Simulation summary

According to learned potential, on a structure that it relaxed and DFT didn't, a CuPd$_4$(105) slab (I4/mmm) has an adsorption energy of CO by a learned potential, on a structure that it relaxed and DFT didn't of -1.714 eV.
At the learned potential, on a structure that it relaxed and DFT didn't level, a Mn$_2$Pd$_3$(105) slab (I4/mmm) (slab: large) shows an adsorption energy of CO by a learned potential, on a structure that it relaxed and DFT didn't of -1.23 eV.
According to learned potential, on a structure that it relaxed and DFT didn't, a FePd$_7$(114) slab (I4/mmm) (slab: large) has an adsorption energy of CO by a learned potential, on a structure that it relaxed and DFT didn't of -1.685 eV.
At the learned potential, on a structure that it relaxed and DFT didn't level, a BTiW(010) slab (Cmcm) shows an adsorption energy of CO by a learned potential, on a structure that it relaxed and DFT didn't of -3.31 eV.
At the learned potential, on a structure that it relaxed and DFT didn't level, a HfNiPZr(012) slab (P2$_1$/m) shows an adsorption energy of CO by a learned potential, on a structure that it relaxed and DFT didn't of -1.89 eV.
At the learned potential, on a structure that it relaxed and DFT didn't level, an As$_2$BTi$_6$(10-10) slab (P-62m) shows an adsorption energy of CO by a learned potential, on a structure that it relaxed and DFT didn't of -2.66 eV.
At the learned potential, on a structure that it relaxed and DFT didn't level, the (20-21) surface of HfZr3 (P63/mmc) shows an adsorption energy of CO by a learned potential, on a structure that it relaxed and DFT didn't of -3.72 eV.
According to learned potential, on a structure that it relaxed and DFT didn't, a CuNbPt$_2$(001) slab (Pmmn) has an adsorption energy of CO by a learned potential, on a structure that it relaxed and DFT didn't of -1.213 eV.
At the learned potential, on a structure that it relaxed and DFT didn't level, the (010) surface of Zr3CBi (Cmcm) (slab: large) shows an adsorption energy of CO by a learned potential, on a structure that it relaxed and DFT didn't of -3.56 eV.
At the learned potential, on a structure that it relaxed and DFT didn't level, a MnS$_4$Sc$_2$(310) slab (Fd-3m) shows an adsorption energy of CO by a learned potential, on a structure that it relaxed and DFT didn't of -0.62 eV, an adsorption energy of H2O by a learned potential, on a structure that it relaxed and DFT didn't of -1.33 eV and an adsorption energy of CO less that of H2O by a learned potential, on a structure that it relaxed and DFT didn't of 0.71 eV.
According to learned potential, on a structure that it relaxed and DFT didn't, a B$_2$FeIr$_5$Mg$_2$(110) slab (P4/mbm) (slab: large) has an adsorption energy of CO by a learned potential, on a structure that it relaxed and DFT didn't of -2.034 eV.
At the learned potential, on a structure that it relaxed and DFT didn't level, a Hf$_3$Si$_2$(001) slab (P4/mbm) shows an adsorption energy of CO by a learned potential, on a structure that it relaxed and DFT didn't of -3.73 eV.
According to learned potential, on a structure that it relaxed and DFT didn't, the (01-15) surface of Li2CuGa2 (R-3m) has an adsorption energy of CO by a learned potential, on a structure that it relaxed and DFT didn't of -0.33 eV.
At the learned potential, on a structure that it relaxed and DFT didn't level, a Ge$_2$HfZn(112) slab (P4/nmm) shows an adsorption energy of CO by a learned potential, on a structure that it relaxed and DFT didn't of -1.17 eV.
According to learned potential, on a structure that it relaxed and DFT didn't, a MgNZr$_2$(0001) slab (R-3m) has an adsorption energy of CO by a learned potential, on a structure that it relaxed and DFT didn't of -2.53 eV.
At the learned potential, on a structure that it relaxed and DFT didn't level, an I$_6$MnSn$_2$(0001) slab (P-31m) (slab: large) shows an adsorption energy of CO by a learned potential, on a structure that it relaxed and DFT didn't of -0.09 eV.
According to learned potential, on a structure that it relaxed and DFT didn't, a MoNb$_2$(001) slab (I4/mmm) has an adsorption energy of CO by a learned potential, on a structure that it relaxed and DFT didn't of -3.38 eV.
According to learned potential, on a structure that it relaxed and DFT didn't, an AgAl$_2$CuTe$_4$(110) slab (I-4) (slab: large) has an adsorption energy of CO by a learned potential, on a structure that it relaxed and DFT didn't of -0.68 eV.
At the learned potential, on a structure that it relaxed and DFT didn't level, a NTi$_2$Zn(010) slab (Cmcm) shows an adsorption energy of CO by a learned potential, on a structure that it relaxed and DFT didn't of -1.10 eV.
At the learned potential, on a structure that it relaxed and DFT didn't level, a C$_2$TiV(10-14) slab (R-3m) shows an adsorption energy of CO by a learned potential, on a structure that it relaxed and DFT didn't of -0.65 eV.
According to learned potential, on a structure that it relaxed and DFT didn't, a Cl$_5$Cs$_3$Mn(100) slab (I4/mcm) (slab: large) has an adsorption energy of CO by a learned potential, on a structure that it relaxed and DFT didn't of -0.18 eV.